DFT results

The (100) surface of Cs2RuO2Cl4 in I4/mmm (10.9 Å film) was studied in DFT (PBEsol), where its valence band maximum below the vacuum level equals 6.17 eV.
Within SevenNet-l3i5 (machine-learned potential), the (10-10) surface of ScOsGe in P-62m (18.0 Å film) is found to have a specific surface energy of 1.50 J m⁻².
A neutral vacancy on the Mo sublattice (V_Mo) (site 2 of 3) in a sheet of Mo3NbS8 (36-atom cell) was studied in r2SCAN meta-GGA, where its DOS within ~0.4 eV of E_F equals 0.423 states/eV per atom.
K2LaN4Re in I-4 was studied in HSE06 hybrid DFT, where its calculated direct band gap equals 3.181 eV.
Within MACE-MPA-0 (machine-learned potential), neutral Mo on the Nb site (Mo_Nb) in Mo2NbV in Fm-3m (32-atom cell, from the pure elements) is found to have a defect formation enthalpy ΔH_f of -0.02 eV.
Within mBEEF, Ti4MoNi in P4/mmm (remark: doubtful: it includes the strain energy of another functional's geometry) is found to have a ΔE_f of -0.14 eV per atom.
Within DFT-LDA, a neutral vacancy on the Pt sublattice (V_Pt) (4-fold site) in Ga4PdPt3Y2 in P-4m2 (30-atom cell) is found to have a DOS within ~0.4 eV of E_F of 0.566 states/eV per atom.
A B dopant on a Zn site (site 2 of 6) in Zn₆CdS₇ in R3m (sublattice concentration 1/18) was studied in r2SCAN meta-GGA, where its ΔE_sub equals 3.91 eV.
A neutral Se vacancy (next to 1 Sc and 3 Zn) in ScInZnSe3 in P21/m (24-atom cell) was studied in vdW-DF2, where its calculated largest eigenvalue gap in the neighborhood of the Fermi level equals 1.153 eV and its calculated E_LUMO − E_HOMO equals 1.153 eV.
Neutral Ir on the In site (Ir_In) in In2IrZn in P6_3/mmc (32-atom cell, from the pure elements) was studied in DFT (PBEsol), where its defect formation enthalpy ΔH_f equals 0.46 eV.
A neutral vacancy on the N sublattice (V_N) in neptunium nitride in Fm-3m (32-atom cell) was studied in OFR2, where its DOS within ~0.4 eV of E_F equals 1.755 states/eV per atom, its spin polarisation of the electronic states near the Fermi level equals 63.85 %, its M_tot per cell equals 43.78 μB and its max. atomic spin moment m_s equals 2.846 μB.
Within HSE06 hybrid DFT, the (001) surface of RbSbS2 in P-1 (11.5 Å film) is found to have a valence band maximum below the vacuum level of 5.13 eV.
CoNi5 in P2/m was studied in DFT (PBEsol), where its DOS within ~0.2 eV of E_F equals 1.375 states/eV per atom, its spin polarisation of the electronic states near the Fermi level equals -76.27 % and its max. atomic spin moment m_s equals 1.691 μB.
Within rVV10, Mo2S4Te2W in Cm (remark: without LO-TO splitting) is found to have a highest optical phonon frequency at Γ of 402 cm-1.
A neutral vacancy on the Zr sublattice (V_Zr) (next to 12 Zr) in YZr11 in P6/mmm (36-atom cell, Zr-rich) was studied in DFT (PBEsol), where its defect formation enthalpy ΔH_f equals 1.13 eV.
Substitutional Pt on the Pd site (Pt_Pd) (next to 10 Cu and 2 Pd) in Cu7Pd5 in C2/m (20% Pt) was studied in optPBE-vdW, where its DOS within ~0.4 eV of E_F equals 0.540 states/eV per atom.
Within r2SCAN+rVV10, Ge2Si4Ta2Ti in P1 (remark: doubtful: it includes the strain energy of another functional's geometry) is found to have an energy relative to the composition-weighted average of TiTa2Ge6 and TiTa2Si6 in their C222 forms of 17.98 meV/atom.
Nb5Ta in F-43m was studied in HISS, where its DOS within ~0.4 eV of E_F equals 0.733 states/eV per atom, its shear modulus (VRH average) equals 52.76 GPa, its E_VRH equals 145.5 GPa, its maximum zone-centre vibrational frequency of the computational cell equals 345.6 cm-1, its alloy formation energy referenced to the Fd-3m phases of niobium and tantalum equals -28.08 meV/atom and its ν_H equals 0.379.
Within r2SCAN meta-GGA, Na substituting for Mg in karrooite (MgTi2O5) in Cmcm (1 in 6) is found to have a calculated largest eigenvalue gap in the neighborhood of the Fermi level of 3.196 eV and a calculated E_LUMO − E_HOMO of 0.000 eV. Measurements on undoped MgTi2O5 (Cmcm) find a band gap of 3.6 eV (298 K).
Within r2SCAN meta-GGA, ClHNiO in Cm is found to have a max. atomic spin moment m_s of 1.624 μB.
Within DFT-LDA, a PdPt3(0001) slab in P6_3/mmc (4.6 Å film) is found to have a DOS within ~0.2 eV of E_F of 2.035 states/eV per atom.
a F3HMgRb2(100) slab in Immm (6.1 Å film) was studied in DFT (PBEsol), where its specific surface energy equals 0.38 J m⁻².
Within mBEEF, an ordered Cs0.6Rb0.4I(100) slab in C2/m (22.9 Å film) is found to have a valence band maximum below the vacuum level of 5.26 eV.
A (100)-cut slab of AlRu4Ti3 (about 9 Å thick ({110} on the underlying cubic axes), with Ir for the outermost Al) was studied in r2SCAN meta-GGA, where its DOS within ~0.2 eV of E_F equals 0.811 states/eV per atom.